compound, space group, system, functional, remark, result
C10H9BrClNO2, P21, at 8 GPa, r2SCAN+rVV10+SOC, doubtful: the cell isn't fully relaxed, harmonic mean of the directional hole effective masses 2.465 m_e
K2Sn2O5, C2/m, -, TPSS, doubtful, harmonic mean of the directional hole effective masses 4.919 m_e
RbKCl2F12, R-3, ε_biax = -2% in the (11-20) plane, DFT-r2SCAN, -, harmonic mean of the directional hole effective masses 5.383 m_e; elastic strain energy 3.027 meV/atom; mean in-plane stress σ_∥ (positive = tensile) -1.128 GPa
BaIn2SnO6, R-3, using the SrIn2SnO6 cell parameters, r2SCAN+rVV10, doubtful, harmonic mean of the directional hole effective masses 1.932 m_e
La3NbO7, Pnma, "+2.4% biaxial strain in the (100) plane, other dimensions held", r2SCAN+SOC, doubtful, harmonic mean of the directional hole effective masses 3.376 m_e
Li5PO5, C2/m, -, DFT-HSE06, doubtful, harmonic mean of the directional hole effective masses 1.991 m_e
Rh2O3(II)-type diindium trioxide, -, shear strain of +1.2% between the [001] and [010] directions, DFT-PBEsol, doubtful, harmonic mean of the directional hole effective masses 2.002 m_e
C38H40Cl6N6O2S2, P-1, at p = 0.5 GPa, DFT (LDA), doubtful: the cell isn't fully relaxed, harmonic mean of the directional hole effective masses 0.730 m_e
C2H2N4O12, P2_1/c, ε_biax = -1.2% in the (010) plane, rVV10, -, harmonic mean of the directional hole effective masses 3.342 m_e; elastic strain energy 0.254 meV/atom; mean in-plane stress σ_∥ (positive = tensile) -0.293 GPa
C6H14Fe2N4O4Se2, P-1, -, mTASK, -, harmonic mean of the directional hole effective masses 3.660 m_e
GaAlN2, Cm, -0.8% biaxial strain in the (001) plane, DFT-PBEsol, -, harmonic mean of the directional hole effective masses 0.607 m_e; elastic strain energy 1.715 meV/atom; mean in-plane stress σ_∥ (positive = tensile) -3.055 GPa
Ba3SnHf2O9, P4/mmm, at p = 1.5 GPa, mBJ, -, harmonic mean of the directional hole effective masses 1.957 m_e
SrCaIn2Al2Te8, P422, -, DFT-PBEsol, -, harmonic mean of the directional hole effective masses 0.495 m_e; polycrystalline shear modulus in the Voigt-Reuss-Hill approximation 15.51 GPa; Hill-averaged Young's modulus 39.02 GPa; elastic tensor component C11 41.14 GPa; elastic tensor component C12 19.67 GPa
KMgSbBr2Cl4, C2, -, DFT-HSE06, doubtful, harmonic mean of the directional hole effective masses 3.419 m_e
CdSb2S4, R-3m, -, vdW-DF-C09, -, harmonic mean of the directional hole effective masses 1.429 m_e
GeMgSe2, Cmc2_1, -, TM, doubtful: the gap is so narrow that the bands may be inverted, harmonic mean of the directional hole effective masses 0.494 m_e